DFT results

amorphous 5:1:6 indium-gallium-zinc oxide, O atom (neighbours Zn at 1.95 Å (which has 4 O), Zn at 2.03 Å (4 O), Zn at 2.08 Å (3 O), In at 2.21 Å (5 O); 2.55 Å from the defect) at interstitial H (charge -1; as H on metal; nearest metals Zn at 1.7 Å, Zn at 1.8 Å, Zn at 2.7 Å, Zn at 3.1 Å and Zn at 3.2 Å)
functional: r2SCAN ΔSCF
remark: not checked against measurements; a learned potential made the glass; usually not the lowest form at this charge; without the cell's charged background, about 0.2 eV higher per unit of positive charge
O 1s core-level binding energy shift relative to the O average in the defect-free film: -0.31 eV

O-precovered Ru(0001) (0.25 ML, hcp sites, 2×2), O atom (bonded to Mo, and to Ru of the surface) of intact adsorbed MoOCl4, coverage 0.99 per nm²
functional: PBEsol ΔSCF on r2SCAN+rVV10 geometries
remark: not checked against measurements; at best metastable, as a reacted form is lower
ΔBE(O 1s) vs. O bonded to Mo in MoOCl₄(g) (adsorbate-free surface work function Φ added): -3.27 eV

orthorhombic-phase Hf₀.₅Zr₀.₅O₂ with TiN(111) top and bottom electrodes and 5.6 O atoms added per nm², O atom (bonded to 2 Zr at 2.08 to 2.28 Å and 2 Hf at 2.16 to 2.21 Å; 2.4 Å from the defect's centre; 4.1 Å into the orthorhombic Hf0.5Zr0.5O2 from the electrode's outer plane that the polarization points away from) at an O vacancy (3.8 Å into the orthorhombic Hf0.5Zr0.5O2 from the electrode's outer plane that the polarization points away from) in a stack
functional: LAK ΔSCF on r2SCAN geometries
remark: atoms' shifts narrowly missed their lab check; one small model of the interface; the oxide has a head-to-head domain wall
ΔBE (O 1s, same atom, with defect minus without): 0.07 eV

InGaZnO4 [P2/m], vacancy of Zn next to interstitial H, Ga and Zn ordered in rows, charge -1, atom: O with 2 Ga at 1.85 Å and 1 Zn at 2.17 Å, 2.0 Å from the defect
functional: PBEsol ΔSCF on r2SCAN geometries
remark: such values missed their lab check
ΔE_B(O 1s) relative to the same site in the perfect lattice: -0.97 eV
O 1s BE shift referenced to the mean over O sites in the pristine host: -0.71 eV

α-cristobalite SiO₂ (101) with silanol number α_OH = 4.9 nm⁻² (single silanols), O atom (in C4H12NO3Si; bonded to 2 O) of the adsorbed product of the step O-SiMe2(NMe2)* + O3 → O-SiMe(NMe2)(CH2-OOOH)* (earlier: SiMe2(NMe2)2 binds at O-H and loses NMe2 as HNMe2), coverage 0.61 per nm²
functional: HSE06 ΔSCF on r2SCAN+rVV10 geometries
remark: not checked against measurements; the product may have lower forms; less sure, as electrons probably drifted into a level that the hole pulls down
core-level O 1s binding-energy shift (relative to O bonded to 2 O in gaseous O3): -7.06 eV

interface model of monoclinic HfO₂(001) on a-SiO₂, O atom (bonded to 2 Si at 1.63 to 1.67 Å with an angle of 117°; 1.2 Å into the amorphous SiO2 from the interface) in a stack
functional: r2SCAN ΔSCF on HSE06 geometries
remark: atoms' shifts narrowly missed their lab check; one small model of the interface; includes this model's interface dipole
O 1s CLS vs. the average BE in the m-HfO₂ interior: 1.35 eV

bare Rh(111), O atom (in O2; bonded to O, and to 2 Rh of the surface) of reacted O3 (split into O (on Rh) and O2 (on Rh)), coverage 1.01 per nm²
functional: r2SCAN ΔSCF on r2SCAN+rVV10 geometries
remark: not checked against measurements; other products may be lower
ΔBE(O 1s) relative to O-bonded O in O₃ gas, after adding the adsorbate-free surface work function Φ: -5.32 eV
O 1s XPS shift, initial-state part (ref. O bonded to O in O₃ gas, Φ of adsorbate-free surface added): -0.09 eV
final-state relaxation contribution to the O 1s chemical shift referenced to O bonded to O in the free O₃ molecule with the pre-adsorption surface work function added: -5.23 eV

monoclinic HfO2 [P21/c], B on Hf's site, charge -1, atom: O with 3 Hf at 2.06 to 2.11 Å, 2.3 Å from the defect
functional: PBEsol ΔSCF on r2SCAN geometries
remark: such values missed their lab check
ΔE_B(O 1s) relative to the same site in the perfect lattice: -0.98 eV
O 1s BE shift referenced to the mean over O sites in the pristine host: -0.74 eV